{"compound": "Rb2AuBr", "space_group": "Fm-3m", "system": "on the lattice of Cs2AuBr", "method": "HSEsol", "calculated bandgap [eV]": 3.6}
{"compound": "GaIn2P3", "space_group": "I-4m2", "system": "-2.25% biaxial strain in the (001) plane", "method": "PET-OMAD-S (machine-learned potential)", "volume [A^3/atom]": 23}
{"compound": "CdSb2", "space_group": "I4122", "method": "PET-OMAD-S (machine-learned potential)", "lowest optical-branch frequency at the BZ center (negative for an imaginary mode) [cm-1]": 33.66}
{"compound": "RbFeS2", "space_group": "C2/c", "method": "DFT (LDA)", "magnetic moment per atom [Bohr magnetons per atom]": 0.0}
{"compound": "InPtRu2", "space_group": "I4/mmm", "method": "DFT-r2SCAN", "electronic DOS in a window of about ±0.2 eV centered on the Fermi energy [states/eV per atom]": 0.983, "average band velocity magnitude at E_F [10⁵ m/s]": 3.028, "isotropically averaged Drude plasma energy [eV]": 4.592, "intraband plasma frequency ω_p (E ∥ ab) [eV]": 4.760, "directionally averaged resistivity–mean free path product [10⁻¹⁶ Ω m²]": 9.479, "basal-plane resistivity scaling figure of merit (ρ_0λ) [10⁻¹⁶ Ω m²]": 8.655}
{"compound": "Ba5O2S4Sr", "space_group": "C2/m", "method": "DFT-HSE06", "calculated density [g/cm3]": 4.674, "average nearest-neighbour interatomic distance [Å]": 2.939, "a [Å]": 22.33, "b lattice parameter [Å]": 4.254, "c lattice constant [Å]": 7.408, "interaxial angle β in the conventional cell [deg]": 109.3}
{"compound": "HfS4V", "space_group": "P2/m", "method": "r2SCAN+D3(BJ)", "remark": "without LO-TO splitting", "highest optical phonon frequency at Γ [cm-1]": 358}
{"compound": "Cs4FI3", "space_group": "Pm-3m", "method": "DFT-PBEsol", "remark": "doubtful: the cell and its end members may not have kept one structure", "mixing enthalpy with respect to Fm-3m CsF and Fm-3m CsI [meV atom⁻¹]": 130.6}